## TiPt8 on AlGaAs2(001)
r2SCAN with HSE06 band edges results
remark: this method failed its lab check
Schottky barrier height for electrons: 1.02 eV
Schottky barrier height for holes: 0.72 eV

## TiB/c-BN(001) contact
r2SCAN with HSE06 band edges results
remark: this method failed its lab check
Schottky barrier height for electrons: 2.93 eV
Schottky barrier height for holes: 2.85 eV

## MoP on 3C-SiC(001)
r2SCAN with HSE06 band edges results
remark: this method failed its lab check
Schottky barrier height for electrons: 0.69 eV
Schottky barrier height for holes: 1.53 eV

## Ca₅Si₃/Ge(001) contact
r2SCAN with HSE06 band edges results
Schottky barrier height for electrons: 0.27 eV
Schottky barrier height for holes: 0.39 eV

## TiN(001) on K-ended KMgF3(001) (cubic perovskite structure)
r2SCAN+rVV10 with HSE06 band edges results
remark: the interface didn't stay intact
Schottky barrier height for electrons: 2.96 eV

## Sr₂Si(001) with a Zr₅Te₄(110) overlayer
r2SCAN+rVV10 with HSE06 band edges results
remark: this method failed a lab check: a barrier's change between two metals on one substrate
Schottky barrier height for electrons: 0.58 eV
Schottky barrier height for holes: 0.21 eV

## AgTaF₆(001) with a TiGe₂(111) overlayer
r2SCAN+rVV10 with HSE06 band edges results
remark: this method failed a lab check: a barrier's change between two metals on one substrate
Schottky barrier height for electrons: 2.35 eV
Schottky barrier height for holes: 2.85 eV

## Nb(110)/KCl(001) interface
r2SCAN+rVV10 with HSE06 band edges results
Schottky barrier height for electrons: 1.88 eV